First-principles data

Crystal, Case, Method, Remark, Result
aluminium nitride, "gallium–lithium complex (Ga_Al–Li_Al), charge -1, spin 1/2, about Cs symmetry, nucleus: N with 2 Al at 1.88 Å, 1 Ga at 1.93 Å and 1 Li at 2.36 Å, with the most spin", r2SCAN on HSE06 geometries, in a test radical the isotropic part was over 25% off the all-electron value, isotropic ¹⁴N hfcc 44.2 MHz; ¹⁴N anisotropic hyperfine constant b (A∥ = a + 2b) 32.9 MHz
gallium mononitride, "cadmium–phosphorus complex (Cd_Ga–P_N), charge 0, spin 1/2, about Cs symmetry, nucleus: N with 3 Ga at 1.90 to 1.92 Å and 1 Cd at 2.13 Å, 3.46 Å from the atom with the most spin, mean of 3 alike", HSE, -, isotropic ¹⁴N hfcc 4.64 MHz; ¹⁴N anisotropic hyperfine constant b (A∥ = a + 2b) 3.81 MHz; ¹⁴N quadrupole coupling constant e²qQ/h -0.57 MHz; asymmetry parameter η 0.47; ∫(ρ↑ − ρ↓) dV over the atom's Voronoi cell 0.069 electrons; PAW-sphere s spin population of the atom 0.003 electrons